Calculated properties

1. Ni at the coherent Rh(111)/Ru(0001) interface, replacing one Rh atom 1.1 Å from the interface, one solute per 0.75 nm², 1:1 commensurate surface cells, twist angle 0°, in-plane strains of -0.6% and -0.6% in Ru: r2SCAN (remark: not checked against measurements; an idealized interface, with no sites tried inside the Ru) segregation energy from substitutional solution in bulk rhodium (negative when the solute is bound) 0.12 eV
2. Cr-doped Σ11 (113)[11̄0] symmetric tilt grain boundary in fcc Rh, replacing Rh at the most open boundary site, coverage of one solute atom per 0.84 nm²: r2SCAN (remark: this method missed its lab check) segregation energy from substitutional solution in bulk rhodium (negative when the solute is bound) 0.11 eV
3. zirconium at the coincidence interface of rhodium (111) with silicon-terminated 3C-SiC(111), solute replacing the most compressed Rh atom, one per 0.75 nm², 4:3 surface-cell coincidence, 30° rotation, strain on SiC 0.7% and 0.7%: r2SCAN (remark: not checked against measurements; an idealized interface, with no sites tried inside the SiC) segregation energy from substitutional solution in bulk rhodium (negative when the solute is bound) -0.13 eV
4. Ru at the Rh(111)/Ti(0001) coincidence interface, interfacial solute density of one atom per 1.00 nm², 16:13 surface cells in coincidence at 13.9°, titanium layer strained by 1.6% and 1.6%: r2SCAN (remark: not checked against measurements; an idealized interface, with no sites tried inside the Ti; a lower structure may exist) E_seg,min (from a bulk Rh substitutional site, negative if bound) 0.12 eV